Simulation summary

Crystal, Space group, System, Theory, Remark, Result
Hf2ZrNi4Si4, C2/m, "V_Hf^{0} center, 33 atoms per supercell, pure elements as reference", HSE06 hybrid DFT, doubtful: it includes the strain energy of another functional's geometry, energy of formation 4.54 eV
YNbN2O, Pmc2_1, -, DFT (PBEsol), -, minimum optical phonon frequency ω_min at the Γ point (imaginary modes negative) 85.32 cm⁻¹
MgRh2Zn3, P21/m, "(010) surface, 6.0 Å film", SevenNet-0 (machine-learned potential), -, surface formation energy 1.35 J/m²
(10-10)-oriented Y4Zn3Sn surface, R-3m, 5.8 Å thick film, HSEsol, doubtful: it includes the strain energy of another functional's geometry, surface formation energy 1.30 J/m²
Ca2MnWO6, P21/c, "neutral O interstitial, 40-atom cell", HSE06 hybrid DFT, not the ground state, calculated largest energy gap near the Fermi level 1.394 eV; calculated HOMO-LUMO energy gap ΔEHL 1.394 eV; net spin magnetization integrated over the cell 18 μ_B; maximum local spin moment 4.411 μ_B
(100)-oriented TiPd7 surface, I4/mmm, 7.7 Å thick film, MEAM (force field), -, surface formation energy 2.06 J/m²
Zn2Hg3SeTe4, C2, -, DFT (PBEsol), -, V/N 30.5 Å3/atom
Ga2NP, Cm, "Cd_Ga center (site 1 of 6), sublattice concentration 1/12", DFT-LDA, doubtful: it includes the strain energy of another functional's geometry, ΔE_sub 1.55 eV
SnGe5S3Te3, P1, "Al_Ge center (site 3 of 5), sublattice concentration 1/10", DFT (PBEsol), -, calculated largest energy gap near the Fermi level 0.247 eV; calculated HOMO-LUMO energy gap ΔEHL 0.000 eV
IrPTe, P2_1/c, -, TASK, -, calculated largest energy gap near the Fermi level 1.005 eV; calculated HOMO-LUMO energy gap ΔEHL 1.005 eV
MnIrSi2, C2/m, -, r2SCAN meta-GGA, -, lattice parameter a 5.720 angstrom; unit cell dimension b 5.721 angstrom; c-axis lattice parameter 2.896 angstrom; density 10.63 g/cm³; mean nearest-neighbour distance 2.486 angstrom; average bond length from Ir to its 8 closest atoms 2.487 angstrom
V2S3, R-3c, "(11-20) surface, 8.4 Å film", HSE06 hybrid DFT, doubtful, conduction band minimum below the vacuum level 5.08 eV
Zr4Ta2Si5, C2/m, -, r2SCAN meta-GGA, -, formation energy per atom -0.42 eV atom⁻¹
bridgmanite (MgSiO3), Pnma, "Cr substituting for Mg, 1 in 8", DFT (PBEsol), -, ΔE_sub 4.30 eV
Pt3PdSe8, -, "neutral Pd vacancy in a sheet, 48-atom cell", HSEsol, -, calculated largest energy gap near the Fermi level 0.733 eV; calculated HOMO-LUMO energy gap ΔEHL 0.733 eV
LaSc2Al3, -, "film with its surfaces parallel to the (110) planes, ca. 12 Å thick, in the ordered crystal's own setting, outermost Al sites occupied by Ga", DFT (PBEsol), -, mean nearest-neighbour distance 2.921 angstrom; z_max − z_min of the atomic positions 10.16 angstrom; nearest-neighbor distance between a substituted site and the rest of the film 2.807 angstrom
Li2ZrCoCu2Al3, Amm2, -, SG4, -, V/N 14.4 Å3/atom
RuIrCuAl, P4mm, "Pd_Cu center, sublattice concentration 1/8", r2SCAN meta-GGA, -, ΔE_sub -0.41 eV
ScPtSn, P63mc, "(11-20) surface, 9.0 Å film", HSE06 hybrid DFT, -, N(E) within ~0.2 eV of EF 0.453 states/eV per atom
(110)-oriented BaYIn2 surface, P4/mmm, 8.3 Å thick film, GAM, -, N(E) within ~0.2 eV of EF 0.854 states/eV per atom
(100)-oriented MgMnGe surface, P4/nmm, 3.8 Å thick film, DFT-LDA, -, N(E) within ~0.2 eV of EF 0.708 states/eV per atom; spin polarization near the Fermi level -8.56 %; maximum local spin moment 3.370 μ_B
LaCdGa2Al4, P4/mmm, -, WC, -, N(E) within ~0.4 eV of EF 0.381 states/eV per atom
YPdZn4, F-43m, "Fe substituting for Pd, 1 in 4", r2SCAN meta-GGA, -, "lattice parameter a 7.272 angstrom; ⟨dNN⟩ (dopant site, 16-fold coordination) 3.012 angstrom; ΔV/V (per-atom volumes) -0.824 %"
Ni8SnAs2, P-1, -, MS-PBEl, -, calculated band gap 0.00 eV
L12 CoPt3, -, -, PBEsol+DMFT, -, maximum long-time d-shell magnetic moment in the paramagnetic phase 1.673 μ_B; largest instantaneous d-electron local moment 1.951 μ_B
Ti5Al2C3, R-3m, "Mg substituting for Al, 1 in 8", r2SCAN+rVV10, -, N(E) within ~0.4 eV of EF 0.356 states/eV per atom
ThC, -, "film with its surfaces parallel to the (001) planes, about 8 Å thick, with zirconium in place of the outermost thorium", v2-sregTM, -, N(E) within ~0.2 eV of EF 0.602 states/eV per atom
ZnAl2O4 spinel, Fd-3m, "Ru_Zn center, sublattice concentration 1/4", r2SCAN+rVV10, doubtful, calculated largest energy gap near the Fermi level 0.781 eV
(100)-oriented InAlAsSb surface, Pmn2_1, 10.8 Å thick film, HSE06 hybrid DFT, -, surface formation energy 0.51 J/m²
(010)-oriented CuNi3Sn2Sb surface, Cm, 9.9 Å thick film, BEEF-vdW, -, workfunction 4.73 eV
(010)-oriented Rh2Si surface, Pnma, 7.8 Å thick film, r2SCAN meta-GGA, -, workfunction 4.82 eV
Zr4ZnN3, P6_3/mmc, "V_Zn^{0} center, 48 atoms per supercell, pure elements as reference", r2SCAN meta-GGA, -, energy of formation 2.23 eV